First-principles data

gaseous Cr(CO)4(PH3)⁺, quartet, cation of: tetracarbonyl(phosphine)chromium / r2SCAN-D4//ωB97X-D3(BJ) (remark: a ground state's spin is unsure) / electronic energy of the doublet relative to the quartet: -0.10 eV